Formula	Case	Method	Quadrupole coupling constant CQ(²⁷Al) [MHz]	Local spin population from Voronoi analysis [electrons]
w-aluminium nitride	complex of carbon substituting for nitrogen and hafnium substituting for aluminum (CN–HfAl), charge -1, spin 1/2, about Cs symmetry, nucleus: Al with 4 N at 1.85 to 1.91 Å, 5.29 Å from the atom with the most spin	r2SCAN on HSE06 geometries	2.35	0.013